Computed values

crystal	system	theory	remark	result
hydroxylated (-111) surface of monoclinic HfO2 with 2.3 terminal and 2.3 bridging OH groups per nm²	surface O atom (bonded to 2 Hf, and to In of the adsorbate; 0.7 Å below the adsorbate-free surface's top heavy atom) beside the adsorbed product of the step O-H* + InMe3 → O-InMe2* + CH4, coverage 0.76 × 10¹⁴ cm⁻²	r2SCAN on r2SCAN+rVV10 geometries	the product may have lower forms	net Bader charge of the oxygen atom in the ground state -1.29 e; atoms-in-molecules (AIM) charge on O with the core vacancy present and its charge counted -0.79 e
alpha-aluminum(III) oxide	Hf_Al-Ga_Al complex, charge state -1	r2SCAN	-	O Bader charge (mean of 3 atoms, 1.9 Å from defect centre) -1.54 e; O Bader charge (mean of 3 atoms, 2.7 Å from defect centre) -1.59 e; Al Bader charge (mean of 2 atoms, 2.9 Å from defect centre) 2.52 e; O Bader charge (mean of 3 atoms, 3.1 Å from defect centre) -1.61 e; Al Bader charge (mean of 3 atoms, 3.1 Å from defect centre) 2.52 e